Ni2Co3In3 (P-62m) | DFT-r2SCAN | formation enthalpy: 0.1 eV atom⁻¹
monoclinic Au2HgSiS3Se (Cm) | WC | average electron effective mass: 0.39 m0
K3TeO4F (P-43m) | DFT-HSE06 | calculated minimum direct energy gap: 5.133 eV
monoclinic In5N2Sb3 (Cm) | optPBE-vdW (remark: doubtful: it includes the strain energy of another functional's geometry) | formation enthalpy: 0.2 eV atom⁻¹
tetragonal Ba6MgAu intermetallic (I4/mmm) | r2SCAN+rVV10 | mean atomic volume: 49 Å³/atom
orthorhombic lead tin mercury telluride (Pb3SnHg2Te6) (Cmmm) | DFT-PBEsol | mean atomic volume: 31 Å³/atom
Ca4PSe2Cl (I4/mmm) | DFT-PBEsol | C33: 82.59 GPa | C44: 24.78 GPa | Poisson's ratio νH in the Hill approximation: 0.227 | longitudinal acoustic velocity (polycrystalline average): 5.276 km/s | shear sound speed (polycrystalline): 3.135 km/s | elastic-constant Debye temperature TD: 354.4 K
orthorhombic Nb8Pt intermetallic (Fmmm) | HISS | mean atomic volume: 17 Å³/atom
tetragonal AgGa6Sn intermetallic (P4/mmm) | DFT-r2SCAN | electronic DOS in a window of about ±0.2 eV centered on the Fermi energy: 0.372 states/eV per atom
C10H10Ru (Pnma), +1.5% shear strain between [100] and [001] | HSE06+D3 | calculated energy gap: 5.2 eV
tetragonal magnesium copper tin antimonide (MgCuSn2Sb4) (I-4) | DFT-HSE06 | formation enthalpy: -0.1 eV atom⁻¹
monoclinic C4H8N2O4 (C2/m) | PBEsol+D3 | calculated energy gap: 2.8 eV
monoclinic AgSnGe2Te4 (P2/m), -0.75% axial strain in the [010] direction | TM | electronic DOS in a window of about ±0.2 eV centered on the Fermi energy: 0.441 states/eV per atom
monoclinic zirconium nickel silicide (Zr4NiSi4) (C2/m) | DFT-HSE06 (remark: doubtful: it includes the strain energy of another functional's geometry) | formation enthalpy: -1.0 eV atom⁻¹
15R-ZnS, +0.75% axial strain in the [0001] direction | DFT-HSE06 | average electron effective mass: 0.20 m0; vs expt.: unstrained ZnS (hexagonal (C6v)): electron mass 0.28 m_e (single crystal)
trigonal LuScH2ClI3 (P3m1) | rVV10 | calculated energy gap: 2.0 eV